Q: What does r²SCAN give for orthorhombic CaNiPd (Imma) (remark: doubtful: it includes the strain energy of another functional's geometry)?
A: The E_f is -0.43 eV atom⁻¹.

Task: estimate the PET-OMAD-S (machine-learned potential) result for orthorhombic BrI (Cmcm) (unrelaxed symmetry: Cmcm) (remark: doubtful: it includes the strain energy of another functional's geometry).
Answer: E_f -0.24 eV atom⁻¹
Measurements on BrI (Cmc21) find a formation enthalpy of -0.0544 eV/atom (298 K).